When a (100)-oriented cubic Ti3AlC surface in Pm-3m is calculated with r2SCAN, the surface energy is 2.07 J m⁻².
When a (321)-oriented cubic Nb6GeSb surface in Pm-3 is calculated with r2SCAN, the surface energy is 2.14 J m⁻².
When the (101) surface plane of tetragonal palladium(II) oxide chloride (Pd2OCl2) in I41/amd is calculated with r2SCAN, the surface energy is 0.59 J m⁻².
We ran r2SCAN on the (111) surface of Li2CdGe in F-43m and found that its surface energy is 0.63 J m⁻².
When a (30-32)-oriented trigonal LiMgAlH6 surface in P321 is calculated with r2SCAN, the surface energy is 0.63 J m⁻².
We ran r2SCAN on a (001)-oriented tetragonal PrPd2Ag7 surface in P4/mmm and found that its surface energy is 0.90 J m⁻².
When a (311)-oriented rock-salt stannous selenide surface is calculated with r2SCAN+rVV10, the surface energy is 0.35 J m⁻².
When a (001)-oriented tetragonal PrRh2Si2 surface in I4/mmm is calculated with r2SCAN, the surface energy is 1.48 J m⁻².
When a (100)-oriented orthorhombic Sn6As2P3S surface in Cmmm (another termination) is calculated with r2SCAN, the surface energy is 0.38 J m⁻².
We ran r2SCAN on a (105)-oriented tetragonal PrNi2Si2 surface in I4/mmm (nonmagnetic calculation) and found that its surface energy is 1.53 J m⁻².
When a (201)-oriented cubic Nb12AlSiSb2 surface in Fm-3 is calculated with PBEsol, the surface energy is 2.25 J m⁻².
When a (131)-oriented orthorhombic LaCuGe2 surface in Cmcm is calculated with r2SCAN, the surface energy is 0.91 J m⁻².
When a (100)-oriented cubic Sn8P7S surface in Fm-3m is calculated with r2SCAN, the surface energy is 0.44 J m⁻².
We ran r2SCAN on the (110) surface of URe3C in Pm-3m and found that its surface energy is 2.81 J m⁻².
We ran PBEsol on the (112) surface of ThPd2Si2 in I4/mmm and found that its surface energy is 1.64 J m⁻².
We ran r2SCAN+U on a (110)-oriented perovskite potassium trifluoronickelate surface in Pm-3m and found that its surface energy is 0.79 J m⁻².